* Rb$_3$NbPo$_2$Se$_2$ (Fmm2): r²SCAN+rVV10 mean Bader basin volume (Rb) 30.9 Å³, mean Bader basin volume (Nb) 17.9 Å³, mean Bader basin volume (Po) 59.2 Å³, mean Bader basin volume (Se) 46.2 Å³
* LaIrGeO (P4/nmm): r²SCAN quadrupole coupling size (Ge) 15.9 MHz, highest NQR line (Ge) 2.65 MHz, field gradient Vzz (O) 0.52 ×10²¹ V/m², field gradient's asymmetry (O) 0.00, quadrupole coupling size (O) 0.322 MHz, highest NQR line (O) 0.097 MHz